Ba2PBr (R-3m): theory against experiment

Lattice constant a. Measurements give 4.67 Å (anti-α-NaFeO2 type). Calculations give 4.687 Å with HSE and 4.638 Å with GGA-PBEsol.

Lattice constant c. Experiment gives 23.38 Å (anti-α-NaFeO2 type). Calculations give 23.33 Å with GGA-PBEsol.

Density. In the lab it is 4.33 g/cm³ (anti-α-NaFeO2 type). Calculations give 4.35 g/cm³ with r2SCAN+rVV10, 4.42 g/cm³ with GGA-PBEsol, 4.25 g/cm³ with r²SCAN and 4.26 g/cm³ with HSE.